DFT results

[DFT-LDA] monoclinic ZrHfSi₄C₆ (space group Cm) (remark: doubtful: it includes the strain energy of another functional's geometry): ΔE_f = -0.05 eV atom⁻¹
[r2SCAN meta-GGA] hexagonal Al₄La₃Ge₂ (space group P-62m): ΔE_f = -0.64 eV atom⁻¹